Compound & Symmetry & System & Functional & Mo-C bond length (most elongated bond of this type) under a shear strain of 0% [Å] & Mo-C bond length (most elongated bond of this type) under a shear strain of 1.4% [Å] & Mo-C bond length (most elongated bond of this type) under a shear strain of 3.5% [Å] & Mo-C bond length (most elongated bond of this type) under a shear strain of 7% [Å] & Mo-C bond length (most elongated bond of this type) under a shear strain of 10.5% [Å] & Mo-C bond length (most elongated bond of this type) under a shear strain of 14% [Å] \\
\hline
C1 Mo2 & Pbcn & ζ-Fe$_2$N-type, a shortest and b longest, slip plane (100), shear direction [001], other stresses zero & r2SCAN & 2.097 & 2.105 & 2.118 & 2.139 & 2.161 & 2.184 \\